Computed values

We ran r²SCAN+D3(BJ) on Ru substituting for W in 2H-WSe2 (space group P63/mmc) (1 in 8) and found that its cell length a is 3.315 Å, its c-axis length is 12.98 Å, its doped-site bond distance d_avg, averaged over the 6 nearest neighbours is 2.508 Å and its change in cell volume per atom is 0.209 %.
When a neutral missing Rh atom (v_Rh) in Zr2MoRh (space group P4/mmm) (32 atoms per supercell, pure elements as reference) is calculated with r²SCAN, the defect formation enthalpy ΔH_f is 2.41 eV.